crystal & space group & system & theory & remark & result & lab value \\
\hline
TaWSi$_{2}$C$_{4}$ & P3m1 & - & r2SCAN meta-GGA & - & DOS near E$_{F}$ (about ±0.4 eV) 0.339 states/eV per atom & - \\
ordered PtGe$_{0.5}$Si$_{0.5}$ (010) & Pmc2$_{1}$ & 12.0 Å film & DFT (PBEsol) & - & DOS near E$_{F}$ (about ±0.2 eV) 0.428 states/eV per atom & - \\
YRu$_{2}$Si$_{2}$ (100) & I4/mmm & 4.1 Å film & r2SCAN meta-GGA & - & DOS near E$_{F}$ (about ±0.2 eV) 0.918 states/eV per atom & - \\
ordered W$_{0.25}$Mo$_{0.75}$S$_{2}$ & Pmm2 & selenium-on-sulfur substitution (SeS) (site 3 of 4), 1 in 16 & PET-OMAD-S+D3(BJ) (machine-learned potential) & - & substitution energy 0.65 eV & - \\
CaPtGa (010) & Pnma & 4.4 Å film & DFT-LDA & doubtful: it includes the strain energy of another functional's geometry & specific surface energy 1.19 J/m^2 & - \\
NiAs-type zirconium monotelluride & P6$_{3}$/mmc & - & DFT (PBE) & - & unit-cell edge length a 3.749 Å; lattice parameter c 7.926 Å & a = 3.953, c = 6.647 Å (NiAs type, 298 K) \\
MgMn$_{4}$O$_{6}$ & P$\bar{1}$ & - & DFT-LDA & - & maximum site-projected spin moment 4.505 μ_B & - \\
ordered MgS$_{0.5}$Se$_{0.5}$ (11$\bar{2}$0) & R$\bar{3}$m & 3.8 Å film & RPBE & - & electron affinity 3.15 eV & - \\
AgAl4 & R-3m & (10-11) surface, 10.0 Å film & DFT (PBEsol) & - & specific surface energy 1.04 J/m^2 & - \\
InGaO3 & R-3 & (0001) surface, 9.5 Å film & DFT (PBEsol) & doubtful: it includes the strain energy of another functional's geometry & specific surface energy 1.13 J/m^2 & - \\
bismuth oxysulfide (100) & I4/mmm & 7.6 Å film & revPBE & doubtful: it includes the strain energy of another functional's geometry & specific surface energy 0.22 J/m^2 & - \\
lead chloride (110) & Fm$\bar{3}$m & 12.2 Å film & r2SCAN meta-GGA & - & electron affinity 3.09 eV & - \\
PdAg$_{2}$ (001) & Immm & 13.0 Å film & revPBE & - & workfunction 4.16 eV & - \\
BiSeI & Pnma & (010) surface, 8.4 Å film & DFT (PBE) & - & specific surface energy 0.18 J/m^2 & - \\
TiNbAlC & P$\bar{3}$m1 & tungsten-on-titanium substitution (WTi), 1 in 8 & PET-OMat-S (machine-learned potential) & - & substitution energy 0.73 eV & - \\
ordered Mg$_{0.75}$Cd$_{0.25}$ & - & film with its surfaces parallel to the (111) planes, about 13 Å thick, with Al for the outermost Cd & DFT (PBEsol) & doubtful & DOS near E$_{F}$ (about ±0.2 eV) 0.392 states/eV per atom & - \\
Sc$_{2}$SeTe$_{2}$ & R$\bar{3}$m & 2D form, 2 layers & PBE+D2 & - & calculated band gap E$_{g}$ 0.00 eV & - \\
HfZr3C3N & C2/m & - & PBE+rVV10L & - & calculated band gap E$_{g}$ 0.00 eV & - \\
ordered Mg$_{0.5}$Zn$_{0.5}$Se & R$\bar{3}$m & neutral hydrogen interstitial defect (H$_\text{i}$), 28-atom cell & mBJ & - & calculated maximum gap around the Fermi energy 1.529 eV; calculated energy separation between the highest filled and lowest empty states 0.000 eV & - \\
zinc germanium nitride & R3m & oxygen-on-nitrogen substitution (ON) (next to 1 Ge and 3 Zn), under -0.8% of biaxial strain in the (0001) plane (on the ordered crystal's own axes), 1 in 14 & DFT (PBE) & - & calculated energy separation between the highest filled and lowest empty states 0.000 eV & - \\
ordered Al$_{0.25}$Ga$_{0.75}$P$_{0.25}$As$_{0.5}$Sb$_{0.25}$ & P1 & neutral interstitial phosphorus (P$_\text{i}$), 32-atom cell, from the pure elements & r2SCAN+D3(BJ)-ATM & doubtful: it includes the strain energy of another functional's geometry & E$_{f}$ 2.65 eV & - \\
ordered Mg$_{0.2}$Cd$_{0.2}$Hg$_{0.6}$S & Imm2 & silver-on-mercury substitution (AgHg) (site 3 of 3), 16.7% Ag & r2SCAN meta-GGA & doubtful: the moment doesn't fit the electron count, so bands are partly filled on this k-mesh & total spin moment m$_{s}$ of the cell 0.573 μ_B; maximum site-projected spin moment 0.103 μ_B & - \\
FeAl2O4 & Fd-3m & neutral Li interstitial, 28-atom cell & DFT (PBE) & - & total spin moment m$_{s}$ of the cell 0.033 μ_B; maximum site-projected spin moment 3.391 μ_B & - \\
HfMoN$_{2}$ (11$\bar{2}$0) & P$\bar{6}$m2 & 5.9 Å film & DFT (PBE) & - & workfunction 3.52 eV & - \\
Ag$_{3}$Zn$_{7}$ & P3m1 & - & DFT (PBE) & - & DOS near E$_{F}$ (about ±0.4 eV) 0.249 states/eV per atom & - \\
Cu2ZrP2 & P-3m1 & (0001) surface, 18.3 Å film & MS2 & - & DOS near E$_{F}$ (about ±0.2 eV) 0.152 states/eV per atom & - \\
InGaAl5PAs6 & Cm, No. 8 & - & optB88-vdW & - & V/N 23.9 Å^3/atom & - \\
arsenic triselenide & - & neutral vacancy on the arsenic sublattice (VAs) in a sheet, 30-atom cell, As-rich & PET-OMat-S (machine-learned potential) & doubtful: it relaxed to a cell whose proportions differ from the given one's by over 8% & E$_{f}$ 1.19 eV & - \\
ZrN & P63/mmc & neutral Zr vacancy, 36-atom cell, N-rich & DFT (PBEsol) & - & E$_{f}$ 0.85 eV & - \\
MgHg$_{2}$S$_{3}$ (11$\bar{2}$0) & P3m1 & 8.2 Å film & LAK & doubtful: it includes the strain energy of another functional's geometry & specific surface energy 0.37 J/m^2 & - \\
CoAl$_{6}$ (001) & C2/m & 6.3 Å film & DFT (PBE) & - & workfunction 4.10 eV & - \\
Bi$_{2}$InSbTe$_{3}$Se$_{3}$ & - & neutral selenium-on-tellurium antisite defect (SeTe) (next to 1 Bi and 2 In) in a sheet, 20-atom cell, from the pure elements & SevenNet-l3i5 (machine-learned potential) & - & E$_{f}$ -0.32 eV & - \\